DFT results

The Bi 4f7/2 core level of Bi2CuO4 in P4/ncc was studied in HSE06 hybrid DFT, where its binding energy from the valence band top equals 155.67 eV. Within r2SCAN + SOC, conduction electrons in rhombohedral Ba3V2Se8 in R-3m (remark: The undoped crystal's own electrons and holes change the coefficient by 10 μV/K or more up to 10¹⁹ per cm³ at 900 K, and the second set's often at heavier doping and lower temperature too. Those values, of which some even have their sign reversed, hang on the gap, and on giving electrons and holes the same relaxation time. r2SCAN usually makes a gap too narrow. HSE06 gives these bands a gap of 1.50 eV) is found to have a highest power factor over relaxation time (300 K) of 13 ×10¹⁰ W/(m K² s), a highest power factor over relaxation time (600 K) of 14 ×10¹⁰ W/(m K² s) and a highest power factor over relaxation time (900 K) of 14 ×10¹⁰ W/(m K² s). P-type transport in α-LiAlH4 was studied in r2SCAN + SOC, where its Seebeck coefficient at 300 K (doping 1e+18 per cm³) equals 573 μV/K, its Seebeck coefficient at 300 K (doping 1e+19 per cm³) equals 376 μV/K, its Seebeck coefficient at 300 K (doping 1e+20 per cm³) equals 188 μV/K and its Seebeck coefficient at 300 K (doping 1e+21 per cm³) equals 52 μV/K. Within r2SCAN + SOC, tetragonal Ba6Hf5S16 in I4/mmm (remark: The undoped crystal's own electrons and holes change the coefficient by 10 μV/K or more up to 10¹⁹ per cm³ at 900 K, and the second set's often at heavier doping and lower temperature too. Those values, of which some even have their sign reversed, hang on the gap, and on giving electrons and holes the same relaxation time. r2SCAN usually makes a gap too narrow. HSE06 gives these bands a gap of 1.32 eV) is found to have a undoped conductivity over relaxation time (600 K) of 0.0025 ×10¹⁸ per Ω m s and a undoped conductivity over relaxation time (900 K) of 0.065 ×10¹⁸ per Ω m s.